First-principles data

At the GGA-PBE level, BiPb2TaO6 [P4/mmm] (at 12 GPa) shows a unit cell dimension a of 4.152 Å, a c-axis lattice parameter of 8.338 Å, a density ρ of 10.40 g/cm³, an average nearest-neighbor distance ⟨dNN⟩ of 2.200 Å and an average nearest-neighbor distance at the 6-coordinate Bi site of 2.133 Å. At the GGA-PBEsol level, TiTaGe2 [Pmm2] (+2% biaxial strain in the (100) plane) shows a unit cell dimension a of 2.904 Å, a b of 4.299 Å, a c-axis lattice parameter of 5.262 Å, a density ρ of 9.453 g/cm³, an average nearest-neighbor distance ⟨dNN⟩ of 2.745 Å and a shortest Ge–X distance (X in the first shell) of 2.736 Å.